r2SCAN on r2SCAN+rVV10 geometries gives one CO molecule in amorphous SiO2 with one OH group to six Si (modelled as Si36O75H6) (at one cell's bottleneck, in a ring of 12 Si and 12 O atoms, centred 0.5 Å from the nearest atom of the undisturbed glass, closest contact C to H 2.50 Å) (remark: not checked against measurements; the glass is a bond-switching model; the top is approximate, as no saddle converged) an activation energy for permeation, from the gas phase to the top of the easiest path through the glass of 0.86 eV and a diffusion barrier (highest point on the lowest-barrier path through the glass, relative to the lowest-energy site) of 0.95 eV.
r2SCAN+rVV10 gives wurtzite AlN with Dy on 16.7% of the cation sites (stress-free, one quasi-random Al40Dy8N48 cell, uniform polarization reversal through the layered hexagonal structure) (remark: not checked against measurements) a ferroelectric switching energy barrier of 250.7 meV per formula unit, a ΔE between final and initial polarization states, E_final − E_initial, with dopants kept on their original sites of 5.7 meV per formula unit and a ferroelectric polarization P_s along c, half of the total reversal 2P_s of 121.0 μC/cm2.